We ran rev-vdW-DF2 on BHF on Ir(100) (remark: this method missed its lab check; some starts fell apart, so it may be short-lived) and found that its formation energy (against BH3(g), HF(g) and H2(g)) is -2.60 eV.
When rhodium cyclopentadienyl cyclo-CH2CH2CHCHCH2CHCHCH adsorbate on the Rh(100) surface is calculated with r²SCAN+rVV10//rev-vdW-DF2 (remark: the same calculation in rev-vdW-DF2 missed its lab check; an adsorbate's ring lies on the surface, and has nearly left its metal), the formation energy (against Rh(s), CH4(g) and H2(g)) is 11.74 eV.
We ran DFT (r2SCAN) on near-interfacial oxygen vacancy in the SiO2/Si(001) system (3.1 Å into the amorphous SiO2 from interface 2, at a site bonded to 2 Si, Fermi level at the VBM of Si, against O2 molecules) (remark: one site in one model; the carrier is trapped on other atoms nearby; its rebonding leaves an atom further out short of a bond; the defect moves or rebonds away from this site; not checked against measurements) and found that its formation energy (charge +1) is 7.11 eV.
When CH2 adsorbed on Si-terminated Mo3Si(110) precovered with 7.4 CH3 per nm² (1.35 nm² cell) is calculated with RPBE//rev-vdW-DF2 (remark: the same calculation in rev-vdW-DF2 missed its lab check on clean surfaces; the layer rearranges into a lower form than its reference), the formation energy (against CH4(g) and H2(g)) is 2.21 eV and the change in adsorption energy from the clean surface (positive if weaker) is 0.92 eV.
We ran RPBE//rev-vdW-DF2 on an atom of oxygen bound to the Si termination of HfSi(210) (axes chosen so that b < c < a) (remark: the same calculation in rev-vdW-DF2 missed its lab check) and found that its formation energy (against H2O(g) and H2(g)) is -1.29 eV.
When a Ga vacancy near the Si3N4/Al0.25Ga0.75N interface, polar faces (3.9 Å into the Al0.25Ga0.75N from interface 2, the N face, (000-1), of Al0.25Ga0.75N against Si3N4, at a site bonded to 4 N, Fermi level at the VBM of Al0.25Ga0.75N, against α-Ga) is calculated with hybrid DFT (HSE06) (remark: one site in one model; the defect moves or rebonds away from this site; a hybrid's energy for a metal is a doubtful reference; not checked against measurements), the formation energy (charge +4) is 4.11 eV, the formation energy (charge +3) is 4.39 eV, the formation energy (charge +2) is 5.60 eV and the formation energy (charge -2) is 11.16 eV.
When CC(O)CHC(CF2)O on the Al/Cu-terminated (101) facet of the θ phase of CuAl2 is calculated with r²SCAN+rVV10//rev-vdW-DF2 (remark: the same calculation in rev-vdW-DF2 missed its lab check), the formation energy (against CH4(g), H2O(g), HF(g) and H2(g)) is 8.12 eV.
We ran rev-vdW-DF2 on Me-amd adsorbed on Al-terminated NiAl(100) (Me-amd: N,N'-dimethylacetamidinate) (remark: this method missed its lab check) and found that its formation energy (against CH4(g), NH3(g) and H2(g)) is 1.59 eV.
We ran HISS on C_i near SiO2 on polar-face 4H-SiC (model 3) (5.0 Å into the amorphous SiO2 from interface 2, the C face, (000-1), of 4H-SiC against SiO2, bonded to 1 O + 1 Si at charge +2, bonded to 1 O + 2 Si at charge -2, Fermi level at the VBM of 4H-SiC, against graphite) (remark: one site in one model; includes a wider rearrangement of the stack; the defect moves or rebonds away from this site; not checked against measurements) and found that its formation energy (charge -2) is 13.38 eV.
We ran RPBE//rev-vdW-DF2 on CH adsorbed on (100)-oriented CoSi with Co/Si termination after predeposition of 15.4 Si atoms/nm² (1.17 nm² cell) (remark: the same calculation in rev-vdW-DF2 missed its lab check on clean surfaces) and found that its formation energy (against CH4(g) and H2(g)) is 0.76 eV and its change in adsorption energy from the clean surface (positive if weaker) is -0.95 eV.
We ran optB88-vdW//rev-vdW-DF2 on Al(C2H5) adsorbed on Al-terminated D023-ZrAl3(110) (remark: the same calculation in rev-vdW-DF2 missed its lab check) and found that its formation energy (against Al(s), CH4(g) and H2(g)) is 0.79 eV.
We ran DFT (r2SCAN) on interstitial O near the a-SiO2/a-InGaZnO4 interface (5.1 Å into the amorphous InGaZnO4 from interface 1, bonded to 1 O at charge +2, bonded to 1 Ga + 1 In + 1 Zn at charge 0, Fermi level at the VBM of amorphous InGaZnO4, against O2 molecules) (remark: one site in one model; includes a wider rearrangement of the stack; its depth differs with its charge; not checked against measurements) and found that its formation energy (charge +1) is 0.64 eV.
We ran hybrid DFT (HSE06) on near-interfacial nitrogen vacancy in the Si4O5N2/Si(001) system (3.0 Å into the amorphous Si4O5N2 from interface 2, at a site bonded to 3 Si, Fermi level at the VBM of Si, against N2 molecules) (remark: one site in one model; the defect moves or rebonds away from this site; its rebonding leaves an atom further out short of a bond; not checked against measurements) and found that its formation energy (charge 0) is 3.36 eV and its formation energy (charge -1) is 3.96 eV.
We ran HSE06+D3(BJ) on interstitial H near the interface of amorphous Al2O3 on SnO(001) (4.9 Å into the amorphous Al2O3 from interface 2, bonded to 1 O at charge +1, bonded to 2 Al at charge -1, Fermi level at the VBM of SnO, against H2 molecules) (remark: one site in one model; its depth differs with its charge; not checked against measurements) and found that its formation energy (charge -1) is 1.21 eV.
We ran RPBE//rev-vdW-DF2 on cyclo[CH2CH2CHCHCH] adsorbed on Al-terminated Ni2Al3(10-11) (remark: the same calculation in rev-vdW-DF2 missed its lab check) and found that its formation energy (against CH4(g) and H2(g)) is 5.06 eV.
When oxygen vacancy (V_O) close to the interface between amorphous ZrO2 and amorphous Al2O3 (4.1 Å into the amorphous Al2O3 from interface 1, at a site bonded to 3 Al, Fermi level at the VBM of amorphous ZrO2, against O2 molecules) is calculated with hybrid DFT (HSE06) (remark: one site in one model; includes a wider rearrangement of the stack; not converged with the cell's size; not checked against measurements), the formation energy (charge +1) is 2.37 eV and the formation energy (charge 0) is 6.69 eV.
We ran DFT (r2SCAN) on P replacing In near the interface of Al2O3 on In-terminated InP(001) (3.0 Å into the InP from interface 1, the upper cation-terminated (001) face of InP against Al2O3, at a site bonded to 4 P, Fermi level at the VBM of InP, against black P and tetragonal In) (remark: one site in one model; includes a wider rearrangement of the stack; not checked against measurements) and found that its formation energy (charge +2) is 1.50 eV.
We ran hybrid DFT (HSE06) on oxygen vacancy (V_O) in amorphous indium tin oxide with In:Sn = 9:1 (mean over 7 sites with 3 In around the O site, Fermi level at the conduction band minimum, against ½O2) (remark: a learned potential made the glass; not checked against measurements) and found that its formation energy (charge +2) is 1.16 eV.
We ran rev-vdW-DF2 on Rh(CO) on Si-terminated MnP-type RhSi(011) (cell axes b < a < c) pre-covered with 15.2 Si/nm² (1.58 nm² cell) (remark: this method missed its lab check on clean surfaces) and found that its formation energy (against Rh(s), CH4(g), H2O(g) and H2(g)) is 0.34 eV and its change in adsorption energy from the clean surface (positive if weaker) is -0.99 eV.
When interstitial O in amorphous In-Zn oxide (In:Zn = 2:1) (at a site where it rests at charge 0 as a peroxide ion, with O bonded to In at 2.16 Å, In at 2.36 Å, In at 2.43 Å, In at 2.57 Å, and O bonded to In at 2.20 Å, In at 2.31 Å, Fermi level at the conduction band minimum, against ½O2) is calculated with HSE06 (relaxed in HSE06) (remark: a learned potential made the glass; not checked against measurements, and a related check on crystals missed; one site in one model; a lower form of another sort isn't counted), the formation energy (charge -1) is 0.77 eV.
When a near-interface hydrogen interstitial in a-HfO2/ML-WSe2 (0.3 Å into the monolayer WSe2 from interface 2, bonded to 1 O at charge +1, bonded to 1 Se at charge -1, Fermi level at the VBM of monolayer WSe2, against H2 molecules) is calculated with HISS (remark: one site in one model; includes a wider rearrangement of the stack; the defect moves or rebonds away from this site; its depth differs with its charge; not checked against measurements), the formation energy (charge +1) is -1.79 eV.
When CoH(PF3)2 adsorbed on CoSi2(110) exposing both Co and Si atoms is calculated with RPBE//rev-vdW-DF2 (remark: the same calculation in rev-vdW-DF2 missed its lab check), the formation energy (against Co(s), HF(g), PH3(g) and H2(g)) is -3.56 eV.
We ran r²SCAN+rVV10//rev-vdW-DF2 on Ti(N(CH3)2)2Cl adsorbed on Si/Ti-terminated C54-TiSi2(131) (axes a < b < c) (remark: the same calculation in rev-vdW-DF2 missed its lab check) and found that its formation energy (against Ti(s), CH4(g), NH3(g), HCl(g) and H2(g)) is -2.08 eV.
We ran rev-vdW-DF2 on adsorbed COOH on Mo(321) with preadsorbed Cl at 7.2 atoms/nm² (1.11 nm² cell) (remark: this method missed its lab check on clean surfaces) and found that its formation energy (against H2O(g), CH4(g) and H2(g)) is 0.97 eV and its change in adsorption energy from the clean surface (positive if weaker) is 0.60 eV.
When SiHI2* on TaSi2(10-12) (Si-terminated) with 6.5 I per nm² pre-adsorbed (1.53 nm² cell) is calculated with r²SCAN+rVV10//rev-vdW-DF2 (remark: the same calculation in rev-vdW-DF2 missed its lab check on clean surfaces; the surface itself rearranges; the layer rearranges into a higher form than its reference, and a lower one may exist; the search may have missed a lower arrangement of the layer), the formation energy (against HI(g), SiH4(g) and H2(g)) is -1.13 eV.
We ran optB88-vdW//rev-vdW-DF2 on H adatom on Ru(10-15) already carrying 11.8 B atoms/nm² (1.35 nm² cell) (remark: the same calculation in rev-vdW-DF2 missed its lab check on clean surfaces) and found that its formation energy (against H2(g)) is -0.54 eV and its change in adsorption energy from the clean surface (positive if weaker) is 0.07 eV.
When CHCHCHCHCHC adsorbed on RuAl(110) exposing both Al and Ru atoms is calculated with optB88-vdW//rev-vdW-DF2 (remark: the same calculation in rev-vdW-DF2 missed its lab check), the formation energy (against CH4(g) and H2(g)) is 5.69 eV.
We ran DFT (r2SCAN) on near-interface Ga vacancy in a pseudomorphic Al0.5Ga0.5N/GaN(0001) heterostructure (4.1 Å into the Al0.5Ga0.5N from interface 1, the Ga face, (0001), of GaN against Al0.5Ga0.5N, at a site bonded to 4 N, Fermi level at the VBM of GaN, against α-Ga) (remark: one site in one model; the defect moves or rebonds away from this site; not checked against measurements) and found that its formation energy (charge +3) is 7.67 eV and its formation energy (charge +2) is 8.07 eV.
We ran HISS on an oxygen vacancy (V_O) in the vicinity of the β-Ga2O3(010)/amorphous SiO2 interface (0.8 Å into the β-Ga2O3 from interface 1, at a site bonded to 2 Ga + 1 Si, Fermi level at the VBM of β-Ga2O3, against O2 molecules) (remark: one site in one model; includes a wider rearrangement of the stack; not checked against measurements) and found that its formation energy (charge +2) is -1.76 eV.
We ran hybrid DFT (HSE06) on nitrogen vacancy (V_N) in the vicinity of the Al2O3/Al0.25Ga0.75N(0001) interface (6.1 Å into the Al0.25Ga0.75N from interface 2, the N face, (000-1), of Al0.25Ga0.75N against Al2O3, at a site bonded to 4 Ga, Fermi level at the VBM of Al0.25Ga0.75N, against N2 molecules) (remark: one site in one model; not converged with the cell's size; not checked against measurements) and found that its formation energy (charge +3) is -1.24 eV.
We ran HISS on an O vacancy near the SiO2/Al0.25Ga0.75N interface, polar faces of Al0.25Ga0.75N (1.8 Å into the amorphous SiO2 from interface 2, the N face, (000-1), of Al0.25Ga0.75N against SiO2, at a site bonded to 1 Ga + 1 Si, Fermi level at the VBM of Al0.25Ga0.75N, against O2 molecules) (remark: one site in one model; the defect moves or rebonds away from this site; not converged with the cell's size; not checked against measurements) and found that its formation energy (charge +2) is -0.92 eV and its formation energy (charge +1) is 2.60 eV.
When V_O defect in amorphous In-Sn-Zn oxide, In/Sn/Zn = 1/1/1 (mean over 5 sites with 1 In + 2 Sn around the O site, Fermi level at the conduction band minimum, against ½O2) is calculated with hybrid DFT (HSE06) (remark: a learned potential made the glass; not checked against measurements), the formation energy (charge +2) is 2.57 eV.